| compound | space group | method | result |
|---|---|---|---|
| AlAgGeSe4 | I-4 | r²SCAN | D_calc 4.75 g/cm^3; decomposition energy (negative if stable) 6 meV per atom; E_coh per atom 3.48 eV atom⁻¹ |
| BeSb2 | P-3m1 | r2SCAN+rVV10 | volume 25.8 Å³/atom |